HSE06 with spin-orbit coupling predicts that Cd₃ZnTe₄ in I4̄2m has a band gap with spin-orbit coupling in HSE06 of 1.52 eV, a split-off energy of the valence edge in HSE06 of 0.959 eV, a spin splitting at the valence edge in HSE06 of 0.000 meV, a linear coefficient of the valence edge's spin splitting in HSE06 of 0.02 eV Å, a share of Rashba's pattern in the valence edge's spins in HSE06 of 0.00 % and a spin splitting at the conduction edge in HSE06 of 0.000 meV. HSE06 with spin-orbit coupling predicts that cubic Pb₂MgTeO₆ has a band gap with spin-orbit coupling in HSE06 of 3.82 eV, a spin splitting at the valence edge in HSE06 of 0.000 meV, a linear coefficient of the valence edge's spin splitting in HSE06 of 0.00 eV Å, a share of Rashba's pattern in the valence edge's spins in HSE06 of 0.00 %, a spin splitting at the conduction edge in HSE06 of 0.000 meV and a linear coefficient of the conduction edge's spin splitting in HSE06 of 0.00 eV Å.